Simulation summary

When a surface Hf atom (bonded to 4 F and O, and to 2 N of the adsorbate; 0.4 Å above the adsorbate-free surface's top heavy atom) beside intact adsorbed Ta(NMe2)5 on monoclinic HfO2 (-111) surface after fluorination (18.3 × 10¹⁴ F atoms/cm²) (θ = 0.76 nm⁻²) is calculated with PBEsol ΔSCF on r²SCAN+rVV10 geometries (remark: its lab check passed, but had no case like this; the surface is metastable, as it has a lower form; its calibration, in a metal, may not carry over; a bond of the surface opens; less sure for a transition metal in a compound), the core-level Hf 4f7/2 binding energy (from the vacuum level of the adsorbate-free surface, calibrated to one measured line) is 24.05 eV.